Q: What does HISS give for an O vacancy with added F near the interface of amorphous Al2O3 on monolayer WSe2 (1.7 Å into the amorphous Al2O3 from interface 1) (remark: one site in one model; a lower structure may be missing; not checked against measurements)?
A: The binding energy (positive if bound) relative to a free F atom (Fermi level at the VBM of monolayer WSe2) is 6.60 eV.

Q: What does HISS give for an F-decorated As vacancy near the Al<sub>2</sub>O<sub>3</sub> interface on the As-terminated GaAs(001) surface (in the GaAs, 0.7 Å away from interface 1 with Al<sub>2</sub>O<sub>3</sub>, top (001) face, arsenic termination) (remark: one site in one model; includes a wider rearrangement of the stack; the defect moves or rebonds away from this site; its depth differs with its charge; not checked against measurements)?
A: The binding energy (positive if bound) relative to a free F atom (Fermi level at mid-gap of GaAs) is 6.45 eV and the binding energy (positive if bound) relative to a free F atom (Fermi level at the CBM of GaAs) is 5.64 eV.

Q: What does r2SCAN give for a Si dangling bond (backed by three O) with added F near the interface of SiO2 on Si0.75Ge0.25(001) strained to Si (at a depth of 3.6 Å in amorphous SiO<sub>2</sub> from interface 2) (remark: one site in one model; the site was built around H, so may be tight; a lower structure may be missing; not checked against measurements)?
A: The binding energy (positive if bound) relative to a free F atom (charge 0 before and after) is 7.04 eV, the binding energy (positive if bound) relative to a free F atom (Fermi level at the VBM of Si0.75Ge0.25) is 7.04 eV, the binding energy (positive if bound) relative to a free F atom (Fermi level at mid-gap of Si0.75Ge0.25) is 7.04 eV and the binding energy (positive if bound) relative to a free F atom (Fermi level at the CBM of Si0.75Ge0.25) is 7.04 eV.

Q: What does HSE06+D3(BJ) give for a Se vacancy with added F near the interface of h-BN on monolayer WSe2 (1.6 Å into the monolayer WSe2 from interface 1) (remark: one site in one model; includes a wider rearrangement of the stack; not checked against measurements)?
A: The binding energy (positive if bound) relative to a free F atom (charge 0 before and after) is 4.12 eV, the binding energy (positive if bound) relative to a free F atom (charge -1 before and after) is 3.80 eV, the binding energy (positive if bound) relative to a free F atom (charge -2 before and after) is 3.79 eV, the binding energy (positive if bound) relative to a free F atom (Fermi level at the VBM of monolayer WSe2) is 4.88 eV, the binding energy (positive if bound) relative to a free F atom (Fermi level at mid-gap of monolayer WSe2) is 4.12 eV and the binding energy (positive if bound) relative to a free F atom (Fermi level at the CBM of monolayer WSe2) is 3.80 eV.

Q: What does HISS give for N on O's site with added F near the interface of amorphous HfO2 on amorphous In2O3 (5.5 Å into the amorphous In2O3 from interface 1) (remark: one site in one model; includes a wider rearrangement of the stack; a lower state of another sort isn't counted; an unsure charge correction; not checked against measurements)?
A: The binding energy (positive if bound) relative to a free F atom (Fermi level at the CBM of amorphous In2O3) is 3.96 eV.

Q: What does r2SCAN give for a Ga dangling bond (backed by three N) after F addition, near the SiO<sub>2</sub>/GaN(1-100) interface (0.6 angstroms inside the GaN from interface 1) (remark: one site in one model; the site was built around H, so may be tight; a lower structure may be missing; not checked against measurements)?
A: The binding energy (positive if bound) relative to a free F atom (charge 0 before and after) is 5.23 eV, the binding energy (positive if bound) relative to a free F atom (Fermi level at the VBM of GaN) is 3.06 eV, the binding energy (positive if bound) relative to a free F atom (Fermi level at mid-gap of GaN) is 4.24 eV and the binding energy (positive if bound) relative to a free F atom (Fermi level at the CBM of GaN) is 5.23 eV.

Task: estimate the HISS result for an O dangling bond (backed by one Si) with added F near the interface of SiO2 on Si(001) (model 2) (3.8 Å into the amorphous SiO2 from interface 2) (remark: one site in one model; the site was built around H, so may be tight; a lower structure may be missing; a nearby site is lower; a lower state of another sort isn't counted; not checked against measurements).
Answer: binding energy (positive if bound) relative to a free F atom (charge 0 before and after) 1.62 eV

Q: What does HSE06 give for V_O with added F near the a-HfO<sub>2</sub>/a-SiO<sub>2</sub> interface (model 2) (at a depth of 0.3 Å in amorphous HfO<sub>2</sub> from interface 1) (remark: one site in one model; not checked against measurements)?
A: The binding energy (positive if bound) relative to a free F atom (charge +1 before and after) is 6.75 eV and the binding energy (positive if bound) relative to a free F atom (Fermi level at the CBM of amorphous HfO2) is 3.82 eV.